Computed values

DFT (r2SCAN) gives orthorhombic WAg3 (space group No. 47) a ΔHf of 0.63 eV/atom.

optB88-vdW gives monoclinic PbSnSSe (space group No. 10) a ΔHf of -0.58 eV/atom.

DFT-PBEsol predicts that tetragonal LiMgBN2 (space group No. 119) has a ΔHf of -0.97 eV/atom.

DFT-PBEsol predicts that tetragonal LiKSSe4 (space group No. 82) has a ΔHf of -0.27 eV/atom.